First-principles data

compound  case  functional  remark  calculated smallest direct gap [eV]
Sn<sub>3</sub>H  2D sheet, with F for the outermost H  HSE  doubtful: the k-points may have missed a band edge, or a crossing of bands  0.189